Calculated properties

TASK gives near-interface oxygen vacancy in a-SiO2/a-InGaZnO4, structural model 2 (0.5 Å into the amorphous InGaZnO4 from interface 2) (remark: one site in one model; a metastable level in HSE06; the same calculation in HSE06 missed its lab check) a transition level above valence band of amorphous InGaZnO4 (+1/0) of 1.01 eV.

HISS gives oxygen-vacancy–nitrogen complex near the interface of an amorphous Al2O3 film on amorphous InGaZnO4 (1.5 Å into the amorphous InGaZnO4 from interface 1) (remark: one site in one model; the same calculation in HSE06 missed its lab check) a transition level above valence band of amorphous InGaZnO4 (+2/+1) of 2.50 eV.